First-principles data

We ran transition-state theory on rev-vdW-DF2//r2SCAN+rVV10 on tricarbonyl(1,3-cyclohexadiene)ruthenium adsorbed on a full inhibitor layer of ethanol (bound by EtOH → C2H5O* + ½ H2; 5.7 per nm²), less one molecule per cell, on clean Ru(0001) (1.57 nm² surface unit cell) (remark: not checked against measurements; it binds more strongly between the inhibitors; with estimated vibrations) and found that its log10 k_des (k_des in s⁻¹) for desorption of the intact molecule at 150 °C is 12.2.
When bis(cyclopentadienyl)dihydridomolybdenum adsorbed on a full inhibitor layer of butanethiol (bound by BuSH → C4H9S* + ½ H2; 5.9 per nm²), less one molecule per cell, on clean Mo(110) (1.54 nm² surface unit cell) is calculated with transition-state theory on r2SCAN+rVV10 (remark: not checked against measurements; with estimated vibrations), the log10 k_des (k_des in s⁻¹) for desorption of the intact molecule at 150 °C is 12.5.
We ran transition-state theory on optB88-vdW//r2SCAN+rVV10 on tetrakis(ethylmethylamido)hafnium adsorbed on a full inhibitor layer of butylphosphonic acid (bound by BuPO3H2 + OH* → PC4H10O3* + H2O; 3.3 per nm²) on amorphous HfO2 with 6.7 OH/nm² (1.19 nm² surface unit cell) (remark: not checked against measurements; one patch of a glass that a learned potential made; with estimated vibrations) and found that its log10 k_des (k_des in s⁻¹) for desorption of the intact molecule at 150 °C is 8.6, its log10 k_des (k_des in s⁻¹) for desorption of the intact molecule at 250 °C is 10.9 and its log10 k_des (k_des in s⁻¹) for desorption of the intact molecule at 350 °C is 12.4.
When H2 adsorbed on amorphous SiO2 with 4.1 OH per square nanometre, following O-H* + MoOCl4 → O-MoOCl3* + HCl (1.45 nm² surface unit cell) is calculated with transition-state theory on HSE06-D3(BJ)//r2SCAN+rVV10 (remark: not checked against measurements; one patch of a glass that a learned potential made; the slab has a lower form), the log10 k_des (k_des in s⁻¹) for desorption of the intact molecule at 150 °C is 11.9, the log10 k_des (k_des in s⁻¹) for desorption of the intact molecule at 250 °C is 11.8, the log10 k_des (k_des in s⁻¹) for desorption of the intact molecule at 350 °C is 11.7 and the log10 k_des (k_des in s⁻¹) for desorption of the intact molecule at 450 °C is 11.6.